compound & space group & expt. & method & theoretical electronic band gap [eV] \\
\hline
ZnBeTe2 & Cm, No. 8 & - & r2SCAN+rVV10 & 2.3 \\
Na4Ge2S5 & P-1, No. 2 & - & HSE06 hybrid DFT & 3.3 \\
BiAsTe3 & P2_1/m, No. 11 & - & HSE06 hybrid DFT & 0.9 \\
Pb2V3O9 & P1, No. 1 & - & HSE06 hybrid DFT & 3.0 \\
Rh2Se3 & P-31c, No. 163 & - & HSE06 hybrid DFT & 0.0 \\
germanium ditelluride (GeTe2) & I-42d, No. 122 & GeTe2 (phase not stated): optical gap = 0.82 eV (film, annealed at 100 °C, partly crystallised, Tauc plot) & GW (G0W0@r2SCAN) & 1.0 \\
NaCeVF6 & P-31c, No. 163 & - & HSE06 hybrid DFT & 3.7 \\
BiInSe2 & R3m & - & HSE06 hybrid DFT & 0.6 \\
InRuI6 & C2, No. 5 & - & HSE06 hybrid DFT & 1.4 \\
Sn6TeSe3S2 & C2/m, No. 12 & - & HSE06 hybrid DFT & 0.0 \\
NaNbN2 & R-3m, No. 166 & - & HSE06 hybrid DFT & 1.9 \\
NaLiPuBr6 & P-31c & - & HSE06 hybrid DFT & 2.0 \\
Rh5Sb & Cmmm & - & HSE06 hybrid DFT & 0.0 \\
Rb2CdGaSb2 & Ibam & - & HSE06 hybrid DFT & 0.0 \\
Ni2Ga2Ge & P-3m1, No. 164 & - & r2SCAN meta-GGA & 0.0 \\
SbAs2 & C2/m, No. 12 & - & HSE06 hybrid DFT & 0.0 \\